Computed values

Formula  System  Method  Remark  Result
pristine ruthenium (0001) substrate  C atom (in CH3; bonded to 3 H, and to 3 Ru of the surface) of the adsorbed product of the step GaMe3 → GaMe2* + Me*, coverage = 0.99/nm2  PBEsol ΔSCF on r²SCAN+rVV10 geometries  its lab check passed, but had no case like this; the product may have lower forms  core-level C 1s binding energy (from the Fermi level, calibrated to one measured line) 284.25 eV
bare, unpassivated (110) RuAl  C atom (bonded to O and Mo, and to 2 Ru and Al of the surface; one of 2 alike) of intact adsorbed Mo(CO)6, coverage = 1.00/nm2  RPBE ΔSCF on r²SCAN+rVV10 geometries  its lab check passed, but had no case like this; at best metastable, as a reacted form is lower  core-level C 1s binding energy (from the Fermi level, calibrated to one measured line) 285.20 eV
bare NiSi(010), in the setting Pnma, whose b is the shortest axis  C atom (in CH3; bonded to 3 H, and to Si of the surface) of reacted AlMe3 (split into C2H6Al (on Ni and Si) and CH3 (on Si)), coverage 0.89 per nm²  PBEsol ΔSCF on r²SCAN+rVV10 geometries  its lab check passed, but had no case like this; the thin slab distorts; the surface is metastable, as it has a lower form; other products may be lower  core-level C 1s binding energy (from the Fermi level, calibrated to one measured line) 283.61 eV
bare Si(100) slab with p(2×2) dimer buckling  C atom (bonded to O, and to Si of the surface) of intact adsorbed CO, coverage = 0.85/nm2  HSE06 ΔSCF on r²SCAN+rVV10 geometries  less sure, as electrons probably drifted into a level that the hole pulls down  core-level C 1s binding energy (from the vacuum level of the adsorbate-free surface, calibrated to one measured line) 292.36 eV
pristine molybdenum (110) substrate  C atom (bonded to 3 H and C; one of 3 alike) of intact adsorbed AlEt3, coverage = 0.89/nm2  PBEsol ΔSCF on r²SCAN+rVV10 geometries  its lab check passed, but had no case like this; at best metastable, as a reacted form is lower  core-level C 1s binding energy (from the Fermi level, calibrated to one measured line) 284.55 eV
bare W(110)  C atom (bonded to 3 H and C; one of 2 alike) of intact adsorbed 3-hexyne, coverage 0.88 per nm²  PBEsol ΔSCF on r²SCAN+rVV10 geometries  its lab check passed, but had no case like this  core-level C 1s binding energy (from the Fermi level, calibrated to one measured line) 284.77 eV
gaseous triisobutylaluminium (Al(iBu)3)  C atom (bonded to H and 3 C; one of 3 alike), single molecule in vacuum  PBEsol ΔSCF on r²SCAN+rVV10 geometries  its lab check passed, but lacked some of these elements  core-level C 1s binding energy (from the vacuum level, calibrated to one measured line) 290.47 eV; core-level C 1s binding-energy shift (relative to C bonded to 4 H in gaseous CH4) -0.37 eV
bare, unpassivated (10-10) AlN  C atom (in C2H7Si; bonded to 3 H and Si; one of 2 alike) of reacted SiHMe3 (split into C2H7Si (on Al and N) and CH3 (on Al)), coverage = 1.08/nm2  PBEsol ΔSCF on r²SCAN+rVV10 geometries  its lab check passed, but had no case like this; other products may be lower  core-level C 1s binding energy (from the vacuum level of the adsorbate-free surface, calibrated to one measured line) 289.21 eV